At the LAK on r²SCAN geometries level, an O atom (neighbours Ga at 1.82 Å (which has 5 O), Ga at 1.88 Å (5 O), Zn at 1.92 Å (4 O); 3.46 Å from the defect) at interstitial H (charge -1; as H on metal; nearest metals In at 1.9 Å, In at 2.3 Å, Ga at 3.2 Å, In at 3.2 Å and In at 3.3 Å) in low-density amorphous InGaZnO4 (5.53 g/cm³) (remark: such values missed their lab check; a learned potential made the glass; usually not the lowest form at this charge) shows a quadrupole coupling C_Q of ¹⁷O of 4.67 MHz and a field-gradient asymmetry η of 0.38.